Q: What does HSE06 hybrid DFT give for rhombohedral CaUO₄?
A: The calculated direct band gap is 4.22 eV, the bandgap calculated with spin–orbit coupling (SOC) is 3.70 eV, the density is 7.52 g/cm3 and the energy above the lowest-energy combination of other phases is -69 meV per atom.
Experiment gives it a density of 7.45 g/cm³.

Task: estimate the r2SCAN meta-GGA result for orthorhombic Mn₅Co₃ intermetallic (Cmmm).
Answer: formation energy per atom -0.16 eV per atom

Q: What does AMSET without the carriers' screening of phonons (r2SCAN's bands fitted to HSE06's, with spin-orbit coupling) give for monoclinic mercury cadmium telluride (HgCd₂Te₃) (Cc)?
A: The AMSET hole drift mobility at T = 300 K is 50 cm²/(V s), the p-type PF_max (AMSET, 300 K) is 7.4 μW/(cm K²), the Seebeck coefficient calculated with AMSET at 300 K and a hole concentration of 10¹⁹ cm⁻³ is 270 μV/K, the figure of merit zT at 300 K and optimal hole doping, using an assumed value of κ_l is 0.18, the hole mobility μ_h at 300 K along the second-highest-mobility axis (AMSET) is 50 cm²/(V s) and the hole POP scattering rate at 300 K (undoped crystal) is 68.5 per ps.

Task: estimate the r2SCAN0 result for rhombohedral cadmium aluminum oxide (CdAl₂O₄) (R-3).
Answer: calculated E_g 5.65 eV

Q: What does isotropic Eliashberg theory in r2SCAN give for ZnTi6N4 (Cmcm)?
A: The r2SCAN superconducting transition temperature from isotropic Eliashberg theory including any spin-orbit correction is 0.6 K.

Task: estimate the r2SCAN, at 300 K with vibrations result for ZnTi4N3 (P63/mmc).
Answer: equilibrium volume at 300 K (r2SCAN + phonons) 11.34 Å³ per atom

Task: estimate the GGA-PBEsol result for tetragonal yttrium tantalum cobalt boride (YTaCo₄B₄) (P4/mmm).
Answer: modulus of rigidity (G) 148 GPa and Young's modulus (Y) 356 GPa

Task: estimate the r2SCAN+U result for Sr2MnZrO6 (Fm-3m).
Answer: volume 12.4 Å³ per atom

Q: What does r2SCAN+U+rVV10 give for trigonal Na₂SO₃ (P-3)?
A: The formation energy per atom is -1.88 eV per atom.
In the lab, Na2SO3 (P-3) shows a formation enthalpy of -260.6 kcal/mol (hexagonal).

Task: estimate the r2SCAN+rVV10 result for triclinic tantalum telluride (Ta₂Te₉) (P-1).
Answer: calculated E_g 0.45 eV

Q: What does r2SCAN meta-GGA give for Zn2GeSiN4 (Pmn21)?
A: The modulus of rigidity (G) is 111 GPa and the Young's modulus (Y) is 282 GPa.

Task: estimate the r2SCAN meta-GGA result for a (132)-oriented surface of orthorhombic NbW₃Mo₂ intermetallic (Imma).
Answer: surface energy per unit area 3.21 J m-2

Task: estimate the r2SCAN+rVV10 result for hexagonal Nd₂RuAl₃ intermetallic (P6₃/mmc).
Answer: volume 20.2 Å³ per atom

Q: What does r2SCAN+U give for alpha-MnO₂ (temperature: 700, grain: 20) (remark: without scattering by spins)?
A: The r2SCAN+U Boltzmann-transport lattice thermal conductivity κ_l along the highest-κ direction at 700 K is 36.98 W/m·K, the average lattice thermal conductivity of the isotopically pure crystal at 700 K (BTE, r2SCAN+U) is 20.45 W/m·K, the r2SCAN+U phonon thermal conductivity in the a direction at 700 K from Boltzmann transport theory is 12.16 W/m·K, the lattice contribution to the thermal conductivity along b at 700 K (Peierls–Boltzmann equation, r2SCAN with a Hubbard U correction) is 12.16 W/m·K and the r²SCAN+U Boltzmann transport lattice thermal conductivity κ_lat along [001] at 700 K is 36.98 W/m·K.

Q: What does r2SCAN+U give for monoclinic K₂Cu₉CdV₆O₂₆ (Pm) (remark: without scattering by spins)?
A: The r2SCAN+U phonon thermal conductivity in the a direction at 300 K from Boltzmann transport theory is 1.39 W/m·K, the lattice contribution to the thermal conductivity along b at 300 K (Peierls–Boltzmann equation, r2SCAN with a Hubbard U correction) is 1.09 W/m·K, the r²SCAN+U Boltzmann transport lattice thermal conductivity κ_lat along [001] at 300 K is 0.61 W/m·K, the r2SCAN+U Boltzmann-transport lattice thermal conductivity κ_l along the highest-κ direction at 300 K is 1.39 W/m·K and the average lattice thermal conductivity of the isotopically pure crystal at 300 K (BTE, r2SCAN+U) is 1.03 W/m·K.

Task: estimate the r2SCAN meta-GGA result for a (132)-oriented surface of triclinic vanadium carbide (V₅C₂) (P-1).
Answer: surface energy per unit area 3.12 J m-2

Q: What does r2SCAN, for the best-conducting or the mean polarisation give for cubic TiW₃ intermetallic (Fm-3m) (remark: above a zero of ε1 at 1.90 eV that is too damped to count)?
A: The energy of the first plasmon for the polarisation of highest conductivity or averaged over polarisations is 15.47 eV.

Q: What does r2SCAN meta-GGA give for monoclinic MnFe₆Co₂ intermetallic (C2/m)?
A: The density is 7.99 g/cm3, the energy above the lowest-energy combination of other phases is 82 meV per atom, the cohesive energy E_c is 4.56 eV per atom and the D(E_F) is 0.64 per eV per atom.

Task: estimate the r2SCAN meta-GGA result for Th2Zn17-type Sm₂Fe₁₅Al₂ (remark: 4f moments left out).
Answer: maximum local magnetic moment 2.81 Bohr magnetons, μ_0M_s 1.59 T, absolute spin polarisation at the Fermi level 51 % and magnetic energy difference ΔE = E_other − E_FM (lowest-energy other order) 105 meV per magnetic atom

Q: What does r2SCAN meta-GGA give for a (01-12)-oriented surface of rhombohedral bismuth scandium sulfide (BiScS₃) (R3c)?
A: The surface energy per unit area is 0.39 J m-2.

Task: estimate the a fit to the RPA's screening (on r2SCAN's bands) result for KTaO3 (Pm-3m).
Answer: inverse screening radius 1.40 Å⁻¹

Task: estimate the r2SCAN+rVV10 result for Zr3BiTe (P4/nmm).
Answer: formation energy per atom -0.56 eV per atom

Q: What does r2SCANh give for orthorhombic Zn₂GaO₂N (Cmc2₁)?
A: The calculated direct band gap is 2.40 eV, the density is 5.87 g/cm3 and the energy above the lowest-energy combination of other phases is 19 meV per atom.

Task: estimate the r2SCAN meta-GGA result for tetragonal zirconium molybdenum nitride (ZrMoN) (P4/nmm).
Answer: minimum over directions of the phonon-limited resistivity ρ at 300 K (r2SCAN, with SOC correction if any) 18.36 uOhm cm

Task: estimate the r2SCAN+D4 result for silver subfluoride (Ag2F) (P-3m1).
Answer: modulus of rigidity (G) 23 GPa and Young's modulus (Y) 65 GPa

Task: estimate the r2SCAN+rVV10 result for orthorhombic Li₃Ag₂ intermetallic (Cmcm).
Answer: bulk modulus B_0 37 GPa

Task: estimate the optB86b-vdW result for orthorhombic La(CN₂)F (Cmcm).
Answer: magnetic moment per atom 0.00 Bohr magnetons per atom

Q: What does r2SCAN meta-GGA give for the (201) surface of Cs2Te3 (Pnma)?
A: The surface energy per unit area is 0.13 J m-2.

Q: What does HSE06 hybrid DFT give for rhombohedral ZnAlPS (R3m)?
A: The strongest IR peak position in HSE06 is 456 cm^-1, the maximum IR mode intensity calculated with HSE06 is 733 km/mol per formula unit, the total IR intensity per unit volume (HSE06) is 20.48 km/mol per Å³, the relative contribution of the most intense peak to the total infrared intensity at the HSE06 level is 44 % and the highest Γ-point phonon frequency without LO–TO splitting (HSE06) is 456 cm^-1.

Task: estimate the GGA-PBEsol result for monoclinic Sr₂ZnAl₃ intermetallic (Cm).
Answer: bulk modulus B_0 46 GPa

Q: What does r2SCAN meta-GGA give for Pd7Se4 (P21212)?
A: The density is 9.11 g/cm3, the energy above the lowest-energy combination of other phases is -6 meV per atom, the cohesive energy E_c is 3.83 eV per atom and the D(E_F) is 0.44 per eV per atom.
In the lab, Pd7Se4 (P21212) shows a density of 9.39 g/cm³ (annealed at 405 C).

Q: What does r2SCAN+U give for trigonal LiNiC₃O₆ (P-31m)?
A: The volume is 17.5 Å³ per atom.